Computed values

r2SCAN+rVV10 run on orthorhombic IrF2I2 [Cmmm] finished: density = 8.027 g/cc, average nearest-neighbor distance ⟨dNN⟩ = 2.243 Å, lattice constant a = 6.999 Å, b lattice parameter = 7.388 Å, cell parameter along the c axis = 3.873 Å, average Ir-site bond length (2 nearest neighbors) = 1.986 Å
PBEsol run on triclinic Cd5S2Se2Te [P-1] finished: average volume per atom = 22.2 Å³/atom
HSE06 run on rhombohedral BiKSTe [R3m] finished: average volume per atom = 31.9 Å³/atom
PBEsol run on GaAl6NAs6 [Cm], -2.4% uniaxial strain along [100] finished: average volume per atom = 20.4 Å³/atom